According to r2SCAN meta-GGA, Hf$_2$ZrOs$_3$Ir$_3$Al$_3$ (11$\bar{2}$0) (P3m1) has a vacuum work function of 4.50 eV. At the r2SCAN meta-GGA level, YRh$_5$ (10$\bar{1}$2) (P6/mmm) shows a vacuum work function of 4.48 eV. At the r2SCAN meta-GGA level, the (0001) surface of Zn4HfTe6 (P-3m1) shows a vacuum work function of 6.16 eV. At the r2SCAN meta-GGA level, the (201) surface of Ag13Zn2 (P-1) shows a vacuum work function of 4.19 eV. At the r2SCAN meta-GGA level, the (001) surface of Mg2FeIr2 (I4/mmm) shows a vacuum work function of 2.77 eV. According to r2SCAN meta-GGA, PdInSn (101) (Cmce) has a vacuum work function of 4.50 eV. According to r2SCAN meta-GGA, Ni$_4$GeAs (10$\bar{1}$) (P2$_1$/m) (no spin) has a vacuum work function of 4.81 eV. According to r2SCAN meta-GGA, Ga$_2$Ir$_3$Se$_4$ (001) (P2$_1$/c) has a vacuum work function of 4.49 eV. At the r2SCAN meta-GGA level, Mn$_2$FeRh$_4$Sb (110) (I4$_1$/amd) shows a vacuum work function of 4.66 eV. At the DFT-LDA level, the (211) surface of ZrNi4As2 (P42/mnm) (no spin) shows a vacuum work function of 4.76 eV. According to DFT (PBEsol), Pt$_4$BeGe$_2$Si (100) (P2$_1$) has a vacuum work function of 4.75 eV. According to DFT (PBEsol), Sc$_3$Ti$_3$N$_5$ (101) (C2/m) has a vacuum work function of 3.03 eV. At the r2SCAN meta-GGA level, the (0 0 1) face of SmCo2Si2 (I4/mmm, No. 139) (alternative slab cut, spin polarization off) shows a vacuum work function of 2.07 eV. At the r2SCAN+rVV10 level, the (101) surface of VMnP (Pnma) shows a vacuum work function of 4.45 eV. According to r2SCAN meta-GGA, TcGe (210) (P2$_1$3) has a vacuum work function of 4.53 eV. According to r2SCAN meta-GGA, Hf$_5$As$_4$ (01$\bar{1}$1) (P$\bar{3}$m1) has a vacuum work function of 4.12 eV.